## Ti4Fe8Sn3C [Pm-3m]
r2SCAN results
remark: doubtful: the cell and its end members may not have kept one structure
mixing enthalpy with respect to Fm-3m TiFe2Sn and Fm-3m TiFe2C: 94.39 meV per atom